Relaxed structures from a DFT study of B on Ga's site at the threading screw (c-type) dislocation in GaN (P63mc)

They can include metastable forms and reference structures, such as a clean host or a free molecule. Learned potentials proposed many of the starting structures, and made any amorphous part.

The defect in the dipole's cell (BGa335N336), relaxed in r2SCAN:
672
Lattice="17.5781 -19.2567 2.5678 20.6375 19.2567 -2.5087 0 0 10.3674" pbc="T T T"
N 15.376 13.306 -1.395
N 16.963 10.537 -1.337
N 23.31 10.566 -1.294
N 24.897 13.324 -1.288
N 20.136 10.554 -1.238
N 18.545 13.315 -1.194
N 21.721 13.325 -1.162
N 20.116 16.085 -0.961
N 23.294 16.091 -0.998
Ga 13.747 8.703 -0.915
Ga 26.515 8.726 -0.861
Ga 15.343 11.458 -0.8
Ga 15.34 5.951 -0.653
Ga 16.936 8.706 -0.679
Ga 23.319 8.735 -0.65
Ga 24.924 11.475 -0.722
Ga 24.889 6.004 -0.64
Ga 20.129 8.721 -0.589
Ga 18.532 11.463 -0.618
Ga 21.727 11.474 -0.592
Ga 16.933 14.214 -0.581
Ga 18.534 5.965 -0.499
Ga 21.719 5.981 -0.494
Ga 20.125 14.216 -0.467
Ga 23.321 14.222 -0.511
N 4.253 3.243 -0.262
Ga 16.951 3.212 -0.319
Ga 20.141 3.225 -0.264
Ga 23.322 3.246 -0.324
Ga 18.515 16.962 -0.263
Ga 21.704 16.966 -0.238
N 32.795 3.219 -0.08
Ga 12.197 0.458 0.022
Ga 15.383 0.464 -0.003
Ga 18.566 0.469 0.014
Ga 21.738 0.484 0.03
Ga 24.881 0.523 0.021
N 7.498 3.232 0.054
N 9.265 0.386 0.233
Ga 2.635 2.289 0.216
Ga 17.005 -2.289 0.328
Ga 5.83 2.287 0.345
Ga 34.443 2.265 0.318
Ga 23.384 -2.257 0.397
Ga 31.179 2.283 0.432
N 28.25 -3.154 0.499
Ga 13.823 -2.29 0.484
N 29.499 3.334 0.532
N 9.053 5.954 0.5
N 31.215 5.968 0.485
Ga 26.57 -2.22 0.639
N 10.619 8.71 0.697
Ga 24.984 -5.004 0.791
N 8.949 -3.155 0.777
N 10.739 3.215 0.807
Ga 32.865 5.01 0.81
N 29.65 8.722 0.76
N 7.431 -5.937 0.926
Ga 12.241 -5.035 0.91
Ga 10.634 -2.251 0.939
Ga 9.051 2.385 0.87
Ga 7.394 5.034 0.868
N 12.22 5.947 0.974
N 28.039 5.982 0.98
N 13.79 8.701 1.041
Ga 10.647 -7.789 1.148
Ga 26.568 -7.774 1.083
N 31.373 -3.158 1.145
Ga 8.985 7.783 1.149
N 26.479 8.734 1.094
Ga 28.152 -4.989 1.194
N 15.388 11.445 1.153
N 24.898 11.495 1.233
N 5.816 -3.17 1.314
Ga 29.71 5.074 1.349
N 15.369 5.922 1.304
N 24.892 5.962 1.314
N 16.96 8.69 1.275
N 23.307 8.724 1.304
N 18.551 11.465 1.335
Ga 29.738 -7.783 1.448
Ga 9.064 -4.994 1.367
N 13.799 3.137 1.442
N 26.476 3.196 1.369
Ga 10.581 5.025 1.39
N 20.134 8.708 1.365
N 21.723 11.481 1.361
N 16.976 14.225 1.372
N 23.31 14.251 1.444
Ga 7.48 -7.781 1.51
N 34.518 -3.168 1.502
Ga 29.735 -2.197 1.546
N 18.547 5.934 1.456
N 21.722 5.95 1.46
Ga 12.161 7.789 1.538
N 20.138 14.237 1.487
N 16.97 3.165 1.639
N 23.331 3.187 1.635
Ga 28.105 7.814 1.587
Ga 13.754 10.541 1.648
Ga 31.326 -5.027 1.682
N 7.164 -0.377 1.659
N 28.253 0.382 1.74
N 20.151 3.18 1.692
Ga 26.519 10.569 1.733
N 18.552 16.994 1.69
N 21.717 17.002 1.716
Ga 5.878 -5.036 1.787
N 1.025 -0.409 1.834
N 4.167 -0.392 1.797
N 32.876 -0.373 1.82
Ga 15.343 7.784 1.843
Ga 15.367 13.263 1.836
Ga 7.398 -2.257 1.888
N 36.067 -0.408 1.886
Ga 28.092 2.313 1.883
Ga 13.748 5.028 1.872
Ga 26.518 5.074 1.872
Ga 24.921 7.818 1.875
Ga 16.947 10.53 1.893
Ga 23.329 10.563 1.938
Ga 24.928 13.319 1.94
N 12.25 0.287 1.978
N 15.412 0.393 1.953
N 18.588 0.418 1.97
N 21.775 0.428 1.987
N 24.981 0.427 1.985
Ga 18.539 7.793 2.004
Ga 21.731 7.808 2.016
Ga 20.136 10.549 1.992
Ga 18.541 13.289 2.035
Ga 32.902 -2.284 2.13
N 29.537 -0.271 2.053
Ga 12.229 2.217 2.056
Ga 16.945 5.042 2.105
Ga 23.327 5.064 2.109
Ga 21.732 13.305 2.067
N 18.615 -16.021 2.229
Ga 4.25 -2.281 2.182
N 2.623 2.352 2.171
Ga 20.138 5.053 2.176
Ga 23.324 16.058 2.23
N 15.398 -16.029 2.265
N 17.015 -2.34 2.283
N 20.208 -2.325 2.27
Ga 8.806 0.341 2.305
Ga 15.378 2.286 2.323
Ga 24.932 2.325 2.323
N 34.439 2.348 2.275
N 5.808 2.379 2.294
Ga 20.129 16.044 2.266
N 13.835 -2.366 2.436
N 23.414 -2.315 2.355
Ga 18.561 2.299 2.407
Ga 21.748 2.311 2.413
N 17 -13.29 2.482
N 20.214 -13.282 2.498
N 18.612 -5.072 2.488
N 21.813 -5.058 2.539
N 31.176 2.458 2.475
N 13.782 -13.297 2.626
N 18.607 -10.549 2.598
N 17.007 -7.817 2.628
N 20.212 -7.805 2.616
N 15.415 -5.087 2.585
N 26.648 -2.317 2.614
Ga 34.48 0.449 2.64
Ga 2.602 0.463 2.574
Ga 5.719 0.473 2.577
Ga 37.655 0.455 2.638
Ga 31.361 0.583 2.584
N 23.427 -13.285 2.685
N 15.396 -10.56 2.675
N 21.816 -10.541 2.679
N 25.013 -5.037 2.747
Ga 17.004 -0.456 2.706
Ga 20.182 -0.445 2.714
Ga 23.372 -0.427 2.748
Ga 17.014 -16.973 2.771
N 13.806 -7.826 2.794
N 23.415 -7.793 2.757
Ga 13.844 -0.463 2.756
Ga 26.583 -0.409 2.791
N 8.965 2.268 2.825
N 7.423 5.062 2.821
N 32.837 5.095 2.762
N 12.189 -10.55 2.907
N 25.017 -10.544 2.915
N 12.23 -5.098 2.863
N 10.679 -2.427 2.899
Ga 18.607 -14.221 3.04
N 26.603 -7.788 3.04
Ga 18.615 -3.203 2.983
Ga 21.804 -3.186 3.024
Ga 4.204 3.214 2.963
Ga 15.413 -14.232 3.092
Ga 21.794 -14.218 3.136
N 10.606 -7.781 3.106
Ga 15.442 -3.216 3.069
Ga 10.716 -0.539 3.107
Ga 32.851 3.2 3.113
N 9.031 7.77 3.107
Ga 17.013 -11.476 3.224
Ga 20.202 -11.465 3.231
Ga 17.025 -5.966 3.204
Ga 20.209 -5.951 3.184
N 28.203 -5.046 3.153
Ga 25.005 -3.156 3.202
Ga 15.427 -8.729 3.337
Ga 18.612 -8.715 3.252
Ga 21.798 -8.703 3.321
Ga 23.394 -5.935 3.315
N 9.011 -4.998 3.328
Ga 7.379 3.18 3.265
N 29.627 5.036 3.288
Ga 13.822 -11.482 3.376
Ga 23.385 -11.464 3.398
N 29.784 -7.792 3.404
Ga 13.85 -5.985 3.384
Ga 12.301 -3.247 3.366
N 10.627 4.972 3.352
Ga 24.976 -8.705 3.539
N 7.433 -7.76 3.468
N 29.928 -2.453 3.492
N 12.203 7.755 3.497
N 28.068 7.787 3.544
Ga 12.236 -8.718 3.571
Ga 26.561 -5.941 3.612
N 31.412 -5.079 3.631
N 13.788 10.531 3.604
Ga 10.65 -11.473 3.694
Ga 10.655 -5.943 3.731
N 5.846 -4.984 3.746
Ga 28.199 -3.218 3.724
Ga 8.979 5.928 3.724
Ga 31.29 5.93 3.716
N 26.488 10.559 3.689
N 7.432 -2.175 3.847
N 27.944 2.263 3.819
N 13.795 4.986 3.83
N 26.471 5.049 3.825
N 15.374 7.765 3.799
N 24.894 7.805 3.828
N 16.963 10.536 3.847
N 15.376 13.302 3.789
Ga 9.062 -8.701 3.915
Ga 28.149 -8.708 3.871
Ga 29.621 3.217 3.883
Ga 10.571 8.703 3.924
N 20.138 10.551 3.945
N 23.312 10.562 3.891
N 24.897 13.325 3.896
Ga 29.748 -5.962 4.036
Ga 9.08 -3.171 3.982
N 12.243 2.175 4.001
Ga 10.566 3.138 4
N 18.55 7.78 3.958
N 21.723 7.795 3.968
Ga 29.706 8.713 3.987
N 18.549 13.308 3.99
N 21.723 13.322 4.022
N 32.989 -2.269 4.076
N 4.259 -2.234 4.138
Ga 29.749 -0.652 4.117
N 16.965 5.012 4.059
N 20.138 5.028 4.13
N 23.305 5.042 4.06
Ga 7.479 -5.935 4.153
Ga 12.152 5.933 4.201
Ga 28.125 5.966 4.219
N 20.121 16.08 4.222
N 23.296 16.09 4.186
N 15.383 2.245 4.277
N 24.881 2.294 4.272
Ga 13.747 8.701 4.269
Ga 26.521 8.726 4.323
Ga 31.389 -3.293 4.393
N 18.559 2.265 4.361
N 21.73 2.279 4.367
Ga 15.343 11.456 4.384
Ga 5.898 -3.178 4.539
N 31.353 0.445 4.542
N 2.652 0.502 4.527
N 5.854 0.535 4.51
Ga 15.341 5.95 4.531
Ga 24.919 5.99 4.537
Ga 16.937 8.705 4.505
Ga 23.325 8.729 4.534
Ga 24.925 11.475 4.462
N 34.512 0.485 4.59
N 37.684 0.493 4.591
Ga 26.516 3.257 4.632
Ga 20.131 8.718 4.595
Ga 18.535 11.459 4.566
Ga 21.729 11.471 4.591
Ga 16.937 14.203 4.603
N 17.007 -16.915 4.727
Ga 34.527 -3.228 4.727
N 13.777 -0.513 4.712
N 16.978 -0.493 4.661
N 20.161 -0.48 4.668
N 23.322 -0.472 4.7
N 26.425 -0.461 4.748
Ga 13.742 3.199 4.664
Ga 18.537 5.965 4.685
Ga 21.728 5.98 4.69
Ga 20.127 14.213 4.717
Ga 23.322 14.221 4.673
N 18.601 -3.227 4.939
Ga 7.509 -0.405 4.899
N 4.257 3.244 4.921
Ga 16.951 3.212 4.865
Ga 20.141 3.226 4.921
Ga 23.323 3.248 4.866
Ga 18.519 16.955 4.921
Ga 21.706 16.965 4.946
N 15.402 -14.177 5.048
N 18.605 -14.172 4.995
N 15.393 -3.237 5.026
N 21.809 -3.217 4.98
Ga 32.91 -0.504 5.03
Ga 4.261 -0.449 5.03
Ga 28.029 0.541 4.986
N 21.803 -14.164 5.09
N 20.215 -5.961 5.139
Ga 1.062 -0.46 5.063
Ga 36.094 -0.472 5.114
N 10.466 -0.409 5.087
N 32.857 3.23 5.051
N 17.005 -11.443 5.178
N 20.21 -11.435 5.184
N 18.611 -8.703 5.206
N 17.006 -5.97 5.158
N 25.022 -3.205 5.163
Ga 12.198 0.459 5.206
Ga 15.384 0.464 5.181
Ga 18.567 0.469 5.198
Ga 21.739 0.485 5.214
Ga 24.886 0.518 5.2
N 7.5 3.233 5.237
N 13.8 -11.447 5.332
N 15.403 -8.71 5.292
N 21.818 -8.699 5.276
N 13.795 -5.972 5.341
N 23.424 -5.955 5.273
N 12.167 -3.213 5.33
N 23.413 -11.445 5.352
N 9.266 0.387 5.417
Ga 2.64 2.29 5.399
Ga 15.412 -16.06 5.487
Ga 18.602 -16.049 5.456
N 12.195 -8.715 5.529
N 25.018 -8.711 5.496
Ga 17.006 -2.287 5.512
Ga 20.195 -2.278 5.498
Ga 5.832 2.287 5.529
Ga 34.477 2.27 5.499
N 26.621 -5.949 5.572
Ga 23.384 -2.258 5.581
Ga 17.009 -13.306 5.711
Ga 20.194 -13.295 5.726
N 10.602 -11.477 5.654
N 10.59 -5.944 5.69
Ga 18.61 -5.037 5.717
N 28.246 -3.165 5.681
Ga 13.824 -2.288 5.668
Ga 31.349 2.197 5.702
N 31.203 5.926 5.689
N 9.053 5.954 5.684
Ga 18.606 -10.546 5.827
N 28.197 -8.723 5.829
Ga 20.204 -7.787 5.845
Ga 15.424 -5.045 5.816
Ga 21.799 -5.026 5.768
Ga 26.565 -2.228 5.82
N 29.625 3.182 5.809
Ga 13.825 -13.312 5.856
Ga 23.378 -13.299 5.91
Ga 15.42 -10.555 5.904
Ga 21.794 -10.54 5.908
N 9.018 -8.709 5.872
Ga 17.016 -7.796 5.858
N 10.619 8.71 5.88
N 29.659 8.716 5.942
Ga 13.829 -7.802 6.025
Ga 23.392 -7.78 5.985
N 29.788 -5.95 5.993
Ga 24.982 -5.009 5.975
N 8.949 -3.153 5.961
N 10.741 3.216 5.991
Ga 32.869 4.988 5.997
Ga 12.236 -10.559 6.142
Ga 24.979 -10.549 6.142
N 7.431 -5.932 6.11
Ga 12.243 -5.031 6.094
Ga 10.634 -2.249 6.123
Ga 9.052 2.385 6.054
Ga 7.395 5.034 6.051
N 12.221 5.947 6.158
N 28.107 5.93 6.191
N 13.791 8.701 6.225
Ga 10.65 -7.779 6.332
Ga 26.568 -7.777 6.267
N 31.369 -3.163 6.327
Ga 8.985 7.783 6.332
N 26.494 8.716 6.279
N 15.388 11.446 6.337
Ga 28.151 -4.994 6.378
N 24.903 11.489 6.418
N 5.816 -3.169 6.498
N 15.37 5.922 6.488
N 24.909 5.952 6.49
N 16.961 8.69 6.459
N 20.136 8.707 6.549
N 23.314 8.719 6.487
N 18.551 11.466 6.52
N 21.725 11.479 6.545
Ga 29.737 -7.786 6.631
Ga 9.064 -4.991 6.551
N 13.8 3.137 6.626
N 26.559 3.158 6.584
Ga 29.722 4.915 6.585
Ga 10.582 5.026 6.574
N 18.55 5.934 6.64
N 21.73 5.948 6.644
N 16.974 14.228 6.558
N 23.311 14.249 6.628
Ga 7.479 -7.776 6.695
N 34.529 -3.187 6.683
Ga 29.725 -2.198 6.725
Ga 12.161 7.79 6.722
N 20.138 14.237 6.671
N 7.166 -0.376 6.844
N 16.972 3.165 6.823
N 23.345 3.186 6.822
Ga 28.125 7.786 6.757
Ga 13.754 10.541 6.831
Ga 31.324 -5.031 6.865
N 20.157 3.179 6.877
Ga 26.525 10.558 6.914
N 18.547 16.995 6.875
N 21.715 17.001 6.9
Ga 5.877 -5.034 6.971
N 1.032 -0.412 7.018
N 4.169 -0.392 6.98
N 32.909 -0.431 6.993
N 28.261 0.439 6.968
Ga 26.532 5.045 7.04
Ga 15.343 7.784 7.027
Ga 15.366 13.264 7.02
Ga 7.398 -2.256 7.072
N 36.082 -0.419 7.07
N 15.413 0.393 7.137
Ga 28.301 2.383 7.117
Ga 13.749 5.028 7.055
Ga 24.929 7.808 7.055
Ga 16.947 10.531 7.077
Ga 23.332 10.56 7.12
Ga 24.93 13.315 7.124
N 29.536 -0.277 7.243
N 12.251 0.287 7.162
N 18.588 0.418 7.154
N 21.776 0.428 7.171
N 24.978 0.42 7.161
Ga 12.23 2.217 7.24
Ga 18.54 7.793 7.188
Ga 21.735 7.806 7.199
Ga 20.137 10.549 7.176
Ga 18.54 13.291 7.22
Ga 32.915 -2.314 7.313
Ga 16.946 5.042 7.288
Ga 23.338 5.062 7.291
Ga 21.732 13.304 7.251
N 15.422 -16.025 7.44
N 18.623 -16.02 7.41
Ga 4.251 -2.281 7.366
N 2.632 2.352 7.355
Ga 20.142 5.052 7.359
Ga 23.322 16.057 7.413
N 17.015 -2.34 7.467
N 20.208 -2.324 7.454
N 23.414 -2.314 7.54
Ga 8.808 0.342 7.489
Ga 15.38 2.286 7.506
Ga 24.966 2.32 7.474
N 34.51 2.339 7.454
N 5.811 2.38 7.478
Ga 20.126 16.046 7.45
N 13.835 -2.366 7.62
Ga 18.564 2.299 7.59
Ga 21.757 2.311 7.595
N 31.435 2.319 7.564
N 17.003 -13.289 7.666
N 20.215 -13.281 7.681
N 18.612 -5.072 7.672
N 21.813 -5.058 7.723
N 13.784 -13.299 7.814
N 18.607 -10.548 7.781
N 17.006 -7.818 7.812
N 20.212 -7.805 7.799
N 15.414 -5.088 7.77
N 26.652 -2.311 7.799
Ga 34.489 0.443 7.809
Ga 2.605 0.463 7.758
Ga 5.72 0.474 7.761
Ga 31.41 0.526 7.796
Ga 37.661 0.454 7.821
N 23.428 -13.285 7.868
N 15.396 -10.56 7.859
N 21.817 -10.541 7.863
N 23.415 -7.792 7.941
N 25.014 -5.035 7.932
Ga 13.845 -0.464 7.939
Ga 17.004 -0.456 7.89
Ga 20.183 -0.444 7.897
Ga 23.374 -0.424 7.931
Ga 17.027 -16.973 7.953
N 13.804 -7.83 7.98
N 12.23 -5.099 8.046
Ga 26.59 -0.399 7.954
N 8.967 2.269 8.009
N 7.424 5.062 8.005
N 32.824 5.056 7.959
N 12.185 -10.561 8.1
N 25.017 -10.544 8.099
N 10.68 -2.427 8.083
Ga 4.209 3.214 8.148
Ga 18.609 -14.221 8.224
N 26.603 -7.788 8.224
Ga 18.615 -3.203 8.167
Ga 21.804 -3.186 8.207
Ga 15.417 -14.233 8.278
Ga 21.795 -14.218 8.32
N 10.607 -7.783 8.289
N 28.202 -5.047 8.337
Ga 15.441 -3.217 8.253
Ga 10.716 -0.54 8.291
Ga 32.898 3.156 8.312
N 9.032 7.771 8.291
Ga 17.014 -11.475 8.408
Ga 20.202 -11.464 8.414
Ga 18.612 -8.714 8.436
Ga 17.025 -5.967 8.388
Ga 20.209 -5.951 8.368
Ga 25.008 -3.151 8.383
Ga 7.381 3.181 8.449
Ga 15.426 -8.73 8.522
Ga 21.799 -8.703 8.505
Ga 23.394 -5.933 8.499
N 9.011 -5 8.512
Ga 12.301 -3.249 8.55
N 10.627 4.972 8.536
Ga 13.822 -11.487 8.561
Ga 23.385 -11.463 8.581
N 29.784 -7.791 8.589
Ga 13.849 -5.988 8.569
Ga 24.976 -8.705 8.722
N 7.436 -7.765 8.652
N 29.924 -2.456 8.676
N 29.518 4.753 8.664
N 12.203 7.756 8.68
N 28.063 7.772 8.715
Ga 12.232 -8.728 8.758
Ga 26.56 -5.941 8.796
N 31.412 -5.076 8.815
N 13.788 10.533 8.788
Ga 10.641 -11.51 8.883
Ga 10.655 -5.945 8.914
N 5.848 -4.986 8.93
Ga 28.196 -3.218 8.906
Ga 31.231 5.825 8.915
Ga 8.979 5.929 8.908
N 26.488 10.555 8.87
N 7.432 -2.176 9.031
N 13.794 4.986 9.013
N 26.412 5.062 8.993
N 15.374 7.765 8.983
N 24.886 7.811 9.01
Ga 9.065 -8.709 9.099
Ga 28.149 -8.708 9.055
N 28.132 2.526 9.052
N 18.549 7.781 9.141
Ga 10.571 8.704 9.107
Ga 29.749 -5.96 9.22
Ga 9.08 -3.172 9.166
N 12.243 2.174 9.185
Ga 10.566 3.138 9.183
N 16.963 5.012 9.243
N 23.291 5.041 9.244
N 21.72 7.796 9.152
Ga 29.701 8.692 9.17
Ga 7.479 -5.938 9.336
N 32.98 -2.261 9.267
N 4.258 -2.235 9.322
Ga 29.736 -0.647 9.265
N 20.132 5.027 9.312
N 24.883 2.283 9.431
Ga 12.152 5.934 9.384
Ga 28.05 5.974 9.405
N 15.383 2.245 9.461
N 18.559 2.264 9.545
N 21.731 2.277 9.549
B 29.11 3.509 9.494
Ga 31.386 -3.29 9.578
Ga 5.897 -3.179 9.723
N 2.648 0.502 9.711
N 5.852 0.535 9.694
N 16.977 -0.494 9.845
N 31.307 0.448 9.776
N 34.493 0.488 9.769
N 37.675 0.493 9.776
Ga 13.742 3.199 9.848
Ga 26.461 3.289 9.788
N 17.033 -16.918 9.91
Ga 34.519 -3.221 9.913
N 13.777 -0.514 9.896
N 20.161 -0.481 9.851
N 23.322 -0.469 9.885
N 26.424 -0.428 9.913
N 18.601 -3.228 10.122
Ga 7.507 -0.406 10.082
Ga 28.04 0.543 10.15
N 15.402 -14.179 10.235
N 18.607 -14.171 10.179
N 15.391 -3.241 10.21
N 21.81 -3.216 10.164
Ga 1.056 -0.459 10.247
Ga 32.89 -0.484 10.223
Ga 4.259 -0.449 10.214
N 21.805 -14.163 10.274
N 17.004 -5.972 10.342
N 20.215 -5.961 10.323
N 25.028 -3.195 10.345
Ga 36.081 -0.467 10.294
N 10.465 -0.41 10.271
N 17.003 -11.442 10.362
N 20.21 -11.434 10.368
N 18.609 -8.703 10.39
N 13.792 -11.458 10.516
N 23.413 -11.444 10.536
N 15.399 -8.715 10.476
N 21.818 -8.698 10.459
N 13.79 -5.981 10.526
N 23.426 -5.952 10.456
N 12.166 -3.216 10.514
Ga 18.614 -16.049 10.641
Ga 15.442 -16.063 10.673
N 12.184 -8.74 10.715
N 25.018 -8.71 10.679
Ga 20.194 -2.279 10.681
N 10.567 -11.555 10.842
N 26.623 -5.946 10.755
Ga 17.008 -13.304 10.894
Ga 20.195 -13.293 10.91
N 10.589 -5.952 10.874
Ga 18.609 -5.038 10.901
Ga 13.811 -13.323 11.036
Ga 18.604 -10.546 11.011
N 28.197 -8.721 11.013
Ga 17.013 -7.799 11.041
Ga 20.203 -7.786 11.029
Ga 15.42 -5.05 10.999
Ga 21.799 -5.025 10.952
Ga 23.378 -13.298 11.094
Ga 15.413 -10.56 11.088
Ga 21.794 -10.539 11.091
N 9.018 -8.726 11.056
Ga 13.821 -7.815 11.208
Ga 23.392 -7.778 11.169
N 29.789 -5.946 11.177
Ga 12.211 -10.596 11.319
Ga 24.979 -10.548 11.326
